DFT results

gaseous CH2NCH2 | ωB97M-V//ωB97X-D3(BJ) (remark: not checked against measurements) | IP_ad: 6.80 eV
low-cristobalite SiO2 (101) facet terminated by single silanols at 4.9/nm², N atom (in C10H26HfN3; bonded to 2 C and Hf; one of 2 alike) of the adsorbed product of the step O-Hf(NEt2)3* → O-Hf(NHEt)(NEt2)2* + CH2=CH2 (earlier: Hf(NEt2)4 binds at O-H and loses NEt2 as HNEt2), at a coverage of 0.61/nm² | HSE06 ΔSCF on r²SCAN+rVV10 geometries (remark: its lab check passed, but had no case like this; the product may have lower forms) | N 1s XPS binding energy referred to the vacuum level of the surface before adsorption and calibrated to a single measured peak: 402.71 eV
clean Ru(0001), tetrakis(dimethylamido)hafnium adsorbed on a full inhibitor layer of 3-hexyne (bound by hexyne → C6H9* + ½ H2; 3.2 per nm²), surface cell area 1.57 nm² | optB88-vdW//r²SCAN+rVV10 (remark: not checked against measurements) | E_ads of the molecule (negative = bound): -1.07 eV
gas-phase reaction ScCl3(C2H4) → ScCl3 + C2H4 | a collision-limit estimate on ωB97M(2)//PBE0-D3(BJ) (remark: not checked against measurements) | log10 of an upper bound on the high-pressure rate constant in s⁻¹ at 200 °C: 7.7 | log10 of an upper bound on the high-pressure rate constant in s⁻¹ at 300 °C: 9.3 | log10 of an upper bound on the high-pressure rate constant in s⁻¹ at 400 °C: 10.3
pair of neutral Ni and Tc atoms in vacuum, lowest state found, E(AB) − E(A) − E(B) | scalar-relativistic PBE0 (remark: not checked against measurements) | energy relative to the separated atoms at R = 0.3 Å: 7739.7 eV | energy relative to the separated atoms at R = 0.35 Å: 5196.1 eV | energy relative to the separated atoms at R = 0.4 Å: 3604.8 eV | energy relative to the separated atoms at R = 0.45 Å: 2566.6 eV | energy relative to the separated atoms at R = 0.5 Å: 1881.3 eV | energy relative to the separated atoms at R = 0.6 Å: 1015.1 eV
monoclinic HfO2 (P21/c), titanium at the hafnium position (TiHf), spin magnetic moments of 0 and 1 μB in charge states 0 and -1, respectively | DFT (r2SCAN) (remark: such barriers missed their lab check, and real ones can be far lower) | Marcus barrier for electron capture in charge state 0: 0.04 eV
the reaction HCN* → CN* + H* on Si-terminated NbSi2(10-12) | rev-vdW-DF2 (remark: this method missed its lab check; the surface itself rearranges; the barrier may be far too high, as the path may not begin at the reactant's lowest pose) | forward activation barrier from the adsorbed reactant: 1.16 eV | transition-state energy referenced to the vapor-phase reactant: -1.02 eV
amorphous In-Ga-Zn oxide (In:Ga:Zn = 10:1:1), O atom (bonded to 4 In; to 3 In without the defect; 3.06 Å from the defect) at interstitial H (charge -1; as H on metal; nearest metals In at 1.8 Å, In at 2.0 Å, Ga at 3.2 Å, In at 3.3 Å and Zn at 3.5 Å) | DFT (r2SCAN) (remark: such values missed their lab check; a learned potential made the glass; usually not the lowest form at this charge) | ¹⁷O quadrupolar coupling constant C_Q: 2.33 MHz | electric field gradient asymmetry parameter: 0.42
one N atom replacing one O atom in amorphous In-Ga-Zn oxide (In:Ga:Zn atomic ratio 2:3:1), O position, pre-defect bond distances (Å): 1.91 (Ga), 1.95 (Zn), 1.98 (Zn), 2.20 (In) | DD-PBE0 (remark: a learned potential made the glass; not checked against measurements, and a related check on crystals missed; one site in one model) | reaction energy ΔE for V_O (charge 0) + ½N2 → filled site (charge -1) with EF at the conduction band minimum (negative if favourable): -0.65 eV | reaction energy ΔE for V_O (charge +2) + ½N2 → filled site (charge -1) with EF at the conduction band minimum (negative if favourable): -2.56 eV
gas-phase dissociative electron attachment e⁻ + MnMe(CO)2 → Mn(CO)2 + CH3⁻ | B2GP-PLYP-D3(BJ)//ωB97X-D3(BJ) (remark: not checked against measurements; spin-contaminated) | thermodynamic energy threshold E_thr at 0 K: 1.82 eV
4H-SiC (P63mc), interstitial F, in its lowest form at each charge | hybrid DFT (HSE06) (remark: not checked against measurements) | formation energy relative to the unstrained crystal at -1.5% hydrostatic volume strain, charge +1, Fermi energy at the valence band edge: 221 meV | formation energy relative to the unstrained crystal at +1.5% hydrostatic volume strain, charge +1, Fermi energy at the valence band edge: -215 meV | formation energy at -2% (001) biaxial strain relative to the unstrained crystal, charge state +1, Fermi level at the valence band maximum: 191 meV | formation energy at +2% (001) biaxial strain relative to the unstrained crystal, charge state +1, Fermi level at the valence band maximum: -18 meV | ΔE_form (-1% strain, uniaxial stress ∥ [100], q = +1, EF at VBM, most stable orientation): 85 meV | ΔE_form (+1% strain, uniaxial stress ∥ [100], q = +1, EF at VBM, most stable orientation): 12 meV
gaseous ZnH(NH2), name: amidohydridozinc | ωB97M-V without VV10//ωB97X-D3(BJ) (remark: not checked against measurements) | average static electronic dipole polarizability: 5.46 Å3